Calculated properties

compound; case; theory; net spin within the atom's Voronoi cell [electrons]
wurtzite AlN; defect pair of a missing aluminum atom and substitutional germanium on the aluminum site, charge +1, spin 3/2, about Cs symmetry, nucleus: Al with 4 N at 1.87 to 1.89 Å, 1.88 Å from the atom with the most spin, mean of 2 alike; DD-PBE0 on HSE06 geometries; 0.000